DFT results

KCu3Se2 (C2/m, monoclinic), Zn_Cu (9-fold site), 1 in 18 by PET-OMat-S (machine-learned potential) → energy of substitution -0.1 eV
Sc2Mn2PbSi (Imma, orthorhombic) by r2SCAN+rVV10 → net spin moment 1.2 Bohr magnetons per atom
LaYAu2Ge2 (Imm2, orthorhombic) by HSE06 → density of electronic states g(E) within roughly 0.4 eV on either side of the Fermi level 0.338 states/eV per atom
Si2CN4 (Aea2, orthorhombic), Pt_Si, 12.5% Pt by BLYP (remark: doubtful) → calculated maximum bandgap in the neighbourhood of the Fermi energy 1.440 eV
NbCo3, thin film exposing the (0001) face, about 14 Å thick, with Rh for the outermost Co by vdW-DF2 → density of electronic states g(E) within roughly 0.2 eV on either side of the Fermi level 1.165 states/eV per atom
cubic BAs (F-43m), Fe substituting for B, 1 in 27 by HSE06 (remark: doubtful: it includes the strain energy of another functional's geometry) → energy of substitution 3.1 eV
MgPt2Ga (P6_3/mmc, hexagonal) by PET-OMat-S (machine-learned potential) → E_f -0.7 eV per atom
Pd5AgZn4 (P4/mmm, tetragonal) by r2SCAN → density of electronic states g(E) within roughly 0.4 eV on either side of the Fermi level 0.248 states/eV per atom
silver antimony ditelluride (C2/m, monoclinic), (010) surface plane, 6.5 Å film by r2SCAN → calculated bandgap energy 0.0 eV; vs measured: bulk AgSbTe2 (rocksalt, Fm-3m): band gap = 0.01 eV
HfTiMoNi, thin film exposing the (110) face, about 9 Å thick by HSE06 → E_vac − EF 4.3 eV
TiPd4Ni3Ge4 (P-42m, tetragonal) by r2SCAN → density of electronic states g(E) within roughly 0.4 eV on either side of the Fermi level 0.652 states/eV per atom, spin polarization near the Fermi level 1.89 %, maximum spin magnetic moment on a single atom 0.416 μB
MgZnO2 (P63mc), neutral O vacancy (next to 3 Mg and 1 Zn), 32-atom cell, from the pure elements by HSE06 (remark: doubtful: it includes the strain energy of another functional's geometry) → E_form 5.6 eV
CaO2, (001) film, about 14 Å thick, with Ba for the outermost Ca by HLE16 → E_vac − E_CBM 0.9 eV
Y4SiAs2Se (I-4m2, tetragonal), (100) surface plane, 14.3 Å film by PBEsol → E_vac − EF 3.9 eV
Cr3GaHfSe8 (R3m), neutral Se vacancy (next to 3 Cr), 26-atom cell, from the pure elements by PET-OMat-S (machine-learned potential) → E_form 2.1 eV
TeSe2 (R-3m), sheet, 2 layers by HSE06+D3 → mean nearest-neighbour distance 2.789 angstrom, z_max − z_min of the atomic positions 9.681 angstrom, average layer spacing d_avg 6.408 angstrom